Compound	Symmetry	Case	Method	Remark	¹H Fermi contact coupling [MHz]	¹H dipolar hyperfine coupling T (A∥ = a_iso + 2T) [MHz]	Atomic spin population (Voronoi partitioning) [electrons]
α-quartz SiO2	P3221	Ga on Si's site next to interstitial H, charge -1, spin 1/2, about C1 symmetry, nucleus: H with 1 O at 0.98 Å, part of the defect, 2.51 Å from the atom with the most spin	HSE06	this charge is never the stable one	0.04	1.80	0.002